At the ωB97M-V//r²SCAN+rVV10 level, Ru(EtCp)2 adsorbed on hydroxylated monoclinic HfO2(-111), with 2.3 terminal OH and 2.3 bridging OH per nm² (intact molecule, surface coverage 0.76 nm^-2) (remark: not checked against measurements) shows an energy of adsorption, negative when adsorption is favorable of -1.21 eV.